DFT results

orthorhombic zinc silicon nitride; HSE06; volume: 10 Å³ per atom
Ca2CrRe2O12 in P21, No. 4; r2SCAN; volume: 17 Å³ per atom